Crystal; Case; Method; Remark; log10 D (cm²/s) at 100 °C, EF at the CBM, with trapping in charge state -1; log10 D (cm²/s) at 200 °C, EF at the CBM, with trapping in charge state -1; log10 D (cm²/s) at 300 °C, EF at the CBM, with trapping in charge state -1; log10 D (cm²/s) at 400 °C, EF at the CBM, with trapping in charge state -1
low-density a-InGaZnO₄ (5.53 g/cm³) with interstitial H; 168-atom sample no. 8; r²SCAN + transition-state theory; "a learned potential made the glass; the activation energy is too high, to judge by measurements"; -18.9; -15.1; -12.7; -10.9